First-principles data

zinc-blende GaAs in F-43m, O on As's site next to interstitial H, charge +1, spin 1/2, about Cs symmetry, nucleus: As with 4 Ga at 2.43 to 2.45 Å, 2.43 Å from the atom with the most spin, mean of 2 alike | HSE06 (remark: this charge is never the stable one; the isotropic part lacks core polarization; in a test radical the isotropic part was over 25% off the all-electron value) | principal ⁷⁵As hyperfine value (smallest in size) 25.4 MHz | principal ⁷⁵As hyperfine value (middle in size) 29.5 MHz | principal ⁷⁵As hyperfine value (largest in size) 77.6 MHz